ThRhAl in P31m, substitutional Co on the Rh site (next to 6 Al and 3 Th), substitution level 1/9
functional: r2SCAN
density of states within about 0.4 eV of the Fermi level: 0.613 states/eV per atom

ScAgGe in P-62m, As substituting for Ge (next to 3 Ag and 6 Sc), 1 in 9
functional: PBE
density of states within about 0.4 eV of the Fermi level: 0.283 states/eV per atom

Pt3Si2 in Cmcm
functional: r2SCAN
density of states within about 0.4 eV of the Fermi level: 0.306 states/eV per atom

bcc In
functional: PBEsol
remark: doubtful
density of states within about 0.4 eV of the Fermi level: 0.531 states/eV per atom